DFT results

a (10-11)-oriented intermetallic Au2Sn3 surface (R-3c) (11.7 Å film) was studied in hybrid DFT (HSE06), where its average DOS within approximately ±0.2 eV of the Fermi level equals 0.397 states/eV per atom. Within DFT-PBEsol, the (110) surface of Mg4ZrZn5 (P4/mmm) (6.8 Å film) (remark: doubtful) is found to have an average DOS within approximately ±0.2 eV of the Fermi level of 0.539 states/eV per atom. a (10-10)-oriented intermetallic Sc2CoAl3 surface (P63/mmc) (13.6 Å film) was studied in EV93, where its average DOS within approximately ±0.2 eV of the Fermi level equals 0.686 states/eV per atom. Within HISS+SOC, the (1 1 0) face of TaNbSi (tantalum niobium silicide) (Fmmm) (8.8 Å film) is found to have an average DOS within approximately ±0.2 eV of the Fermi level of 0.445 states/eV per atom. Within mBEEF, a (11-20)-oriented intermetallic BaAg2 surface (P6/mmm) (14.4 Å film) is found to have an average DOS within approximately ±0.2 eV of the Fermi level of 0.350 states/eV per atom. The (1 0 0) face of SrPdAuSi2 (strontium palladium gold silicide) (I-4m2) (8.7 Å film) was studied in hybrid DFT (HSE06), where its average DOS within approximately ±0.2 eV of the Fermi level equals 0.465 states/eV per atom. Within DFT-PBEsol, a (1 1 0)-oriented intermetallic Au2Al surface (Fm-3m) (17.0 Å film) is found to have an average DOS within approximately ±0.2 eV of the Fermi level of 0.356 states/eV per atom. The (110) surface of Ir5CuAl4 (P4/mmm) (6.3 Å film) was studied in DFT (r2SCAN), where its average DOS within approximately ±0.2 eV of the Fermi level equals 0.686 states/eV per atom. intermetallic Pd5Au4Bi (P4/mmm) was studied in hybrid DFT (HSE06), where its average DOS within approximately ±0.2 eV of the Fermi level equals 0.256 states/eV per atom. Within DFT-PBEsol, a (1 0 0)-oriented intermetallic Mg2YAu2 surface (I4/mmm) (8.1 Å film) (remark: doubtful) is found to have an average DOS within approximately ±0.2 eV of the Fermi level of 0.546 states/eV per atom. Within rev-vdW-DF2, the (110) surface of HfCu4Zn4 (I4/mmm) (11.9 Å film) is found to have an average DOS within approximately ±0.2 eV of the Fermi level of 0.439 states/eV per atom. Within hybrid DFT (HSE06), a (11-20)-oriented C2GeTi4Zn surface (P-6m2) (7.6 Å film) is found to have an average DOS within approximately ±0.2 eV of the Fermi level of 0.426 states/eV per atom. Within HSE12, a (1 1 0)-oriented intermetallic Ti3ZnAl surface (Cmcm) (7.6 Å film) is found to have an average DOS within approximately ±0.2 eV of the Fermi level of 0.573 states/eV per atom. Within HISS, the (110) surface of Fe3RhCo2 (P4/mmm) (6.0 Å film) is found to have an average DOS within approximately ±0.2 eV of the Fermi level of 0.155 states/eV per atom, a spin polarisation in the vicinity of the Fermi level of 36.77 % and a maximum local spin moment of 3.525 Bohr magnetons. LiUN2 (I41/amd) was studied in DFT (LDA), where its average DOS within approximately ±0.2 eV of the Fermi level equals 0.888 states/eV per atom, its spin polarisation in the vicinity of the Fermi level equals 89.04 % and its maximum local spin moment equals 0.785 Bohr magnetons. a (0 1 0)-oriented intermetallic IrCo2Cu2Al5 surface (C2/m) (8.0 Å film) was studied in MS1, where its average DOS within approximately ±0.2 eV of the Fermi level equals 0.537 states/eV per atom. Within WC, a thin film exposing the (001) face of intermetallic Au5Ag6Ga (about 12 Å thick ({110} on the underlying tetragonal axes)) (remark: doubtful) is found to have an average DOS within approximately ±0.2 eV of the Fermi level of 0.339 states/eV per atom. Within DFT-PBEsol, the (100) surface of TiTa (Cmmm) (9.3 Å film) is found to have an average DOS within approximately ±0.2 eV of the Fermi level of 1.762 states/eV per atom. Within vdW-DF-cx, the (0 1 0) face of ScPt2Si (scandium platinum silicide) (Cmcm) (4.9 Å film) is found to have an average DOS within approximately ±0.2 eV of the Fermi level of 0.510 states/eV per atom. Within SOGGA, a (10-10)-oriented intermetallic Sc3Rh4Cu surface (R-3m) (6.4 Å film) is found to have an average DOS within approximately ±0.2 eV of the Fermi level of 0.578 states/eV per atom. Within BEEF-vdW, the (100) surface of Pt3Si (Pnma) (13.8 Å film) is found to have an average DOS within approximately ±0.2 eV of the Fermi level of 0.424 states/eV per atom. Within DFT (r2SCAN), MgYRh (P-62m) is found to have an average DOS within approximately ±0.2 eV of the Fermi level of 0.521 states/eV per atom. ScAgAs2 (scandium silver arsenide) (P4/nmm) was studied in DFT (r2SCAN), where its average DOS within approximately ±0.2 eV of the Fermi level equals 0.285 states/eV per atom. La2Ru2Ga2C (lanthanum ruthenium gallium carbide) (C2/m) was studied in DFT (r2SCAN), where its average DOS within approximately ±0.2 eV of the Fermi level equals 0.469 states/eV per atom.